DFT results

compound	symmetry	method	result	observed
trigonal MnAs2O6	P-31m	r2SCAN+U	density 5.29 g/cm³; energy above competing phases -57 meV/atom	-
cubic Zr2CoNi	Fm-3m	r²SCAN	density 7.58 g/cm³; energy above competing phases 85 meV/atom; cohesive energy 5.49 eV/atom; states at Fermi level 0.79 per eV per atom	-
orthorhombic Na2ZnS2	Ibam	r²SCAN	density 2.80 g/cm³; energy above competing phases 10 meV/atom; cohesive energy 3.08 eV/atom	-
monoclinic Mg3CdO4	Cm	r²SCAN	density 4.02 g/cm³; energy above competing phases 133 meV/atom; cohesive energy 4.61 eV/atom	-
rhombohedral Mg2BiN	R-3m	r²SCAN	density 6.41 g/cm³; energy above competing phases 29 meV/atom; cohesive energy 3.24 eV/atom; states at Fermi level 0.10 per eV per atom	-
monoclinic Lu2O3	C2/m	r²SCAN	density 10.28 g/cm³; energy above competing phases 43 meV/atom; cohesive energy 7.25 eV/atom	Lu2O3 (Ia-3): density = 9.41 g/cm³
Zr4N	Cmce	r2SCAN+rVV10	density 6.49 g/cm³; energy above competing phases 2 meV/atom; cohesive energy 6.58 eV/atom; states at Fermi level 0.56 per eV per atom	-
monoclinic K2Er2B2TeO10	P21/c	r²SCAN	density 5.66 g/cm³; energy above competing phases -14 meV/atom	-
monoclinic In2GeS4	C2/m	r²SCAN	density 4.56 g/cm³; energy above competing phases 76 meV/atom	-
rhombohedral BaBi3Fe3TiO12	R3	r2SCAN+U	density 7.64 g/cm³; energy above competing phases 20 meV/atom	-
tetragonal MnCoSn4	I4/m	r²SCAN	density 8.06 g/cm³; energy above competing phases 136 meV/atom; cohesive energy 3.43 eV/atom; states at Fermi level 0.22 per eV per atom	-
cubic ruthenium diselenide (RuSe2)	Pa-3	r²SCAN	density 8.08 g/cm³; energy above competing phases -186 meV/atom; cohesive energy 4.31 eV/atom	density = 8.25 g/cm³ (pyrite), cohesive energy = 4.59 eV per atom (heats of formation)
orthorhombic Cu2HgSiS4	Pmn21	r²SCAN	density 5.24 g/cm³; energy above competing phases -1 meV/atom; cohesive energy 3.58 eV/atom	density = 5.218 g/cm³ (wurtz-stannite, 300 K, X-ray)
hexagonal ThMn6Ga2Sn4	P6/mmm	r²SCAN	density 7.90 g/cm³; energy above competing phases 32 meV/atom; cohesive energy 3.60 eV/atom; states at Fermi level 0.52 per eV per atom	-
monoclinic Cu2MgSiTeSe3	Cm	r²SCAN	density 4.85 g/cm³; energy above competing phases 49 meV/atom; cohesive energy 3.56 eV/atom	-
tetragonal InGaBi2	I-42d	r2SCAN+rVV10	density 7.23 g/cm³; energy above competing phases 6 meV/atom; cohesive energy 2.69 eV/atom; states at Fermi level 0.04 per eV per atom	-